Simulation summary

MnSeF [P3m1, no. 156], 2D sheet, N = 3 layers by r2SCAN+rVV10 (remark: doubtful) => vacuum work function 5.62 eV
Y8FeGa2 [C2/m, no. 12], (110) slab, 9.5 Å slab by HSE06 => vacuum work function 3.11 eV
BaCoO2 [P3121], (10-10) surface, 6.6 Å film by PBEsol => vacuum work function 3.04 eV
Sc6NiZn5 [Cmmm], (010) surface, 13.9 Å film by r2SCAN+rVV10 => vacuum work function 3.91 eV